Calculated properties

Sc-Pd-Ni compound Sc4PdNi3 (R-3m) / LDA (remark: doubtful: it includes the strain energy of another functional's geometry) / formation enthalpy: -0.59 eV/atom
ordered Mg0.5Cd0.5Te (R3m) / PBEsol / formation enthalpy: -0.60 eV/atom
CsLi2BiBr6 (cesium lithium bismuth bromide) (R-3) / PET-OMat-S+D3(BJ) (machine-learned potential) / formation enthalpy: -1.54 eV/atom
Pb4SeTe2S (Cmmm) / SevenNet-0 (machine-learned potential) / formation enthalpy: -0.46 eV/atom
Co3Ni3GeSi5 (Pmm2) / PBEsol / formation enthalpy: -0.48 eV/atom
Ti-V compound TiV3 (Cmcm) / r2SCAN+rVV10 / formation enthalpy: 0.07 eV/atom
PtSnNb2S8 (Pm) / LDA (remark: doubtful: it includes the strain energy of another functional's geometry) / formation enthalpy: -0.80 eV/atom
LaPtSbO6 (P312) / r2SCAN / formation enthalpy: -1.96 eV/atom